Computed values

A substitutional Sb impurity at the Zn site in ZnInGaO₄ (IGZO) (space group R3m) was studied in hybrid DFT (HSE06) (remark: a further charge may be stable), where its highest stable charge q equals 3 e and its minimum stable charge state equals 0.00 e.

Within hybrid DFT (HSE06), P on Ge's site in zinc-blende GeSi (space group F-43m) (remark: a further charge may be stable; this method missed its lab check) is found to have a highest stable charge q of 1 e and a minimum stable charge state of 0.00 e.

A substitutional Si impurity at the Sc site in bixbyite scandium sesquioxide (Wyckoff position 24d, coordinated by 6 O at an average distance of 2.12 Å) was studied in r2SCAN with HSE06 band edges (remark: a further charge may be stable; this method missed its lab check), where its highest stable charge q equals 1 e and its minimum stable charge state equals -1 e.

Within hybrid DFT (HSE06), Ge on In's site in zinc-blende InAs (space group F-43m) (remark: this method missed its lab check) is found to have a highest stable charge q of 1 e and a minimum stable charge state of 0.00 e.